formula	system	theory	remark	relative energy (Ni site in the 2nd atomic layer of NiSi0.5Ge0.5 vs. main interface site) [eV]	energy change on moving the impurity from the main interface site to the Ni site in the bulk of NiSi0.5Ge0.5 [eV]
Ir in place of Ni at the interface of NiSi0.5Ge0.5(010) on Si0.5Ge0.5(001)	1.62×10¹⁴ per cm²	HSE06	an idealized interface; the same calculation in r2SCAN failed its lab check	0.00	0.34